Task: estimate the r2SCAN result for Fr2CuH3 [C2/c].
Answer: E_hull 0.0 meV/atom, volumetric mass density 5.53 g/cc and energy of formation including the spin-orbit interaction -0.141 eV per atom

Q: What does r2SCAN give for RuIrCu [P4/nmm]?
A: The Ru 4d orbital occupancy per atom is 7.1, the occupied Ru 4d band centre relative to E_F is -3.28 eV, the Ir 5d orbital occupancy per atom is 7.9, the occupied Ir 5d band centre relative to E_F is -3.63 eV, the Cu 3d orbital occupancy per atom is 9.7 and the occupied Cu 3d band centre relative to E_F is -2.84 eV.

Q: What does r2SCAN give for tetragonal Mn3Si [I4/mmm]?
A: The elastic stiffness constant C11 is 248 GPa, the elastic stiffness constant C12 is 118 GPa, the elastic stiffness constant C13 is 100 GPa, the elastic stiffness constant C33 is 224 GPa, the elastic stiffness constant C44 is 120 GPa and the elastic stiffness constant C66 is 163 GPa.

Task: estimate the r2SCAN result for NiPt3Ge [Pnma].
Answer: density of states at the Fermi level with spin-orbit coupling 0.57 per eV per atom